Computed values

Task: estimate the r2SCAN+rVV10 result for Nd substituting for Al at the 180° domain wall on (10-10) in wurtzite AlN (the zigzag inversion boundary IDB*, charge 0, one defect per 93 Å² of wall).
Answer: d_min(Nd) at the lowest-energy domain-wall site 2.22 Å, Bader partial charge of the neodymium atom at its most favorable site at the domain wall 1.84 e, shortest bond length of Nd in the energetically favored domain 2.22 Å and Bader charge on Nd in the energetically favored domain 1.83 e